α-Al₂O₃ in No. 167, (Oᵢ + Y_Al) complex
functional: hybrid DFT (HSE06)
binding energy (EF at midgap, > 0 is attractive): 0.64 eV
binding energy (neutral pair from neutral constituents, > 0 is attractive): 0.64 eV

wurtzite AlN in P63mc, O on N's site next to a vacancy of N
functional: PBE0
binding energy (O_N• + V_N• → (O_N-V_N)••, > 0 is attractive): -0.53 eV
binding energy (O_N• + V_N× → (O_N-V_N)•, > 0 is attractive): 0.23 eV
binding energy (O_N• + V_N′ → (O_N-V_N)×, > 0 is attractive): 1.10 eV
binding energy (O_N× + V_N′ → (O_N-V_N)′, > 0 is attractive): 1.73 eV
binding energy (O_N′ + V_N′ → (O_N-V_N)′′, > 0 is attractive): 1.53 eV

baddeleyite (ZrO₂), (Ca_Zr + C_O) complex
functional: hybrid DFT (HSE06)
binding energy (EF at midgap, > 0 is attractive): 2.80 eV
binding energy (EF at the CBM, > 0 is attractive): -1.39 eV

ferroelectric orthorhombic HfO₂, (Al_Hf + Al_Hf) complex
functional: hybrid DFT (HSE06)
binding energy (Al_Hf′ + Al_Hf′ → (Al_Hf-Al_Hf)′′, > 0 is attractive): 0.13 eV